## reaction NH2* + O* → NH* + OH* on the Al/Rh-terminated RhAl(110) surface
RPBE//rev-vdW-DF2 results
remark: not checked against measurements
reaction energy for separately adsorbed reactants and products: 0.21 eV

## otherwise H-terminated 4H-SiC(000-1), reaction Cl* + H* → HCl(g) (recombinative desorption) at two neighbouring top atoms (C-Cl and C-H), 0.98 nm² cell
r²SCAN+rVV10 results
remark: not checked against measurements; its electronic state is in doubt
energy change of reaction up to the adsorbed products: 3.29 eV
product desorption energy: 0.17 eV

## the reaction Ru(CH2)* → Ru* + CH2* on Ru(0001)
optB88-vdW//rev-vdW-DF2 results
remark: this method puts whole depositions too far uphill
reaction energy for separately adsorbed reactants and products: -0.14 eV

## conversion of adsorbed Rh(C2H5)(CO)2 and adsorbed hydrogen into adsorbed Rh(CO)2 and adsorbed C2H6 on Rh(111)
RPBE//rev-vdW-DF2 results
remark: this method puts whole depositions too far uphill
reaction energy for separately adsorbed reactants and products: -0.14 eV